Q: What does r2SCAN give for orthorhombic AgLa<sub>3</sub>N (space group Cmcm)?
A: The density of states within about 0.4 eV of the Fermi energy is 0.860 states/eV per atom.

Q: What does PBEsol give for Fr2Ni3Te4 (space group Fmmm)?
A: The modulus of rigidity (Hill average) is 9.48 GPa, the Young's modulus (Voigt–Reuss–Hill average) is 24.31 GPa, the Hill-averaged Poisson ratio is 0.282, the polycrystalline P-wave velocity is 2.156 km s⁻¹ and the polycrystalline transverse sound velocity is 1.188 km s⁻¹.

Q: What does HSE06 give for the (11-20) surface of Rh2CoAl (space group P3m1) (6.7 Å film)?
A: The calculated energy gap is 0.00 eV.

Q: What does PBEsol give for a monoclinic Bi<sub>3</sub>InS<sub>6</sub>(010) slab (space group P2<sub>1</sub>/m) (4.0 Å film)?
A: The ionization energy is 5.57 eV.

Q: What does r2SCAN+rVV10 give for P substituting for O in MoOCl3 (space group C2) (1 in 6)?
A: The substitutional energy is 4.44 eV.

Task: estimate the PBEsol result for a neutral Te vacancy (site 1 of 2) in Mg4STe3 (space group Pmm2) (32-atom cell).
Answer: calculated widest gap in the density of states around E<sub>F</sub> 1.498 eV and calculated HOMO-LUMO gap 1.498 eV

Task: estimate the r2SCAN result for the (10-10) facet of Cd3 S1 Se1 Te1 (space group P6_3mc) (11.3 Å film).
Answer: ionization energy 5.47 eV

Task: estimate the r2SCAN result for tetragonal Al<sub>4</sub>Ba<sub>2</sub>Ga<sub>3</sub>Ge (space group P-4m2).
Answer: mean atomic volume 22.8 Å^3/atom

Task: estimate the PBEsol result for neutral xenon at an interstitial site in hexagonal La<sub>5</sub>Pb<sub>3</sub>Se (space group P6<sub>3</sub>/mcm) (36-atom cell).
Answer: density of states within about 0.4 eV of the Fermi energy 0.763 states/eV per atom

Task: estimate the PBEsol result for an orthorhombic Cs<sub>2</sub>MnSnTe<sub>4</sub>(001) slab (space group Fddd) (6.3 Å film).
Answer: average nearest-neighbor distance 3.014 angstrom, film thickness t from the outermost nuclear positions 3.250 angstrom and minimum interatomic distance 2.721 angstrom

Q: What does M06-SX give for sulfur substituting for oxygen (10-fold site) in alpha-O<sub>4</sub>SrU (3.57% S)?
A: The calculated widest gap in the density of states around E<sub>F</sub> is 3.599 eV and the calculated HOMO-LUMO gap is 3.599 eV.

Q: What does r2SCAN+rVV10+SOC give for a sheet of HfTaSe2Te2 (space group P2/m) (2 layers)?
A: The WF is 4.67 eV.

Task: estimate the PBEsol result for a cubic Cs<sub>2</sub>F<sub>6</sub>FeRb(110) slab (space group Fm-3m) (9.7 Å film).
Answer: calculated energy gap 1.13 eV

Q: What does PET-OMat-S (machine-learned potential) give for a neutral palladium self-interstitial in trigonal Al<sub>2</sub>Hf<sub>2</sub>Ni<sub>3</sub>Pd (space group P3m1) (32-atom cell, from the pure elements)?
A: The E<sub>form</sub> is 0.11 eV.

Q: What does PBEsol give for a neutral silicon-site vacancy (site 1 of 5) in orthorhombic SiSn (space group Imm2) (30-atom cell, Sn-rich)?
A: The E<sub>form</sub> is 1.83 eV.

Q: What does r2SCAN give for a trigonal BGa<sub>3</sub>N<sub>3</sub>P(11-20) slab (space group P3m1) (4.8 Å film)?
A: The ionization energy is 5.53 eV.